At the r2SCAN+rVV10 level, polar orthorhombic ZrO2 (space group 29) with cation-site Fe at 18.8% and compensating O vacancies on 4.69% of the O sublattice (0 GPa, Zr26Fe6O61 quasirandom supercell, single configuration) shows a one third of the trace of the static dielectric tensor at fixed strain of 31.8, a static dielectric tensor component ε11 at fixed strain, with 1 along the long axis a of 23.7, a low-frequency dielectric constant along [010], clamped cell of 29.4 and a static dielectric constant along the polar c axis at fixed strain of 42.2.